{"formula": "2H-MoS2", "sg": "P63/mmc", "case": "interstitial H, 2H polytype, at the measured lattice, charge -1, atom: S with 3 Mo at 2.39 to 2.41 Å, 4.5 Å from the defect", "xc": "r²SCAN ΔSCF", "remark": "such values missed their lab check, which had only other elements", "S 2p binding energy shift with respect to the pristine bulk [eV]": -0.47, "S 2p initial-state CLS vs. defect-free bulk [eV]": -0.44, "ΔEB(S 2p) due to final-state effects (vs. the pristine host) [eV]": -0.03}
{"formula": "quartz (SiO2)", "sg": "P3221", "case": "As_Si–S_O complex, charge +1, atom: S with 1 As at 2.10 Å and 1 Si at 2.14 Å, part of the defect", "xc": "HSE06 ΔSCF on r²SCAN geometries", "remark": "such values missed their lab check, which had only other elements", "S 2p BE shift referenced to the sulfur-on-oxygen defect with charge 0 [eV]": 2.33}
{"formula": "Si", "case": "Ge_Si–S_Si complex, charge +2, atom: S with 3 Si at 2.39 to 2.40 Å and 1 Ge at 2.59 Å, part of the defect", "xc": "PBEsol ΔSCF on r²SCAN geometries", "remark": "such values missed their lab check, which had only other elements; one k-point can split like atoms by about 0.3 eV; less sure, as charge may have moved towards the hole", "S 2p BE shift referenced to the sulfur-on-silicon defect with charge 0 [eV]": 1.12}
{"formula": "zinc oxide ZnO", "case": "S_O–V_Zn complex, charge 0, atom: S with 1 O at 1.76 Å and 2 Zn at 2.36 Å, part of the defect", "xc": "r²SCAN ΔSCF", "remark": "such values missed their lab check, which had only other elements", "S 2p BE shift referenced to the sulfur-on-oxygen defect with charge 0 [eV]": 1.51, "initial-state component of the S 2p XPS chemical shift, referenced to sulfur substituting for oxygen in the 0 charge state [eV]": 1.64, "final-state screening term in ΔEB(S 2p) relative to S_O(q = 0) [eV]": -0.13}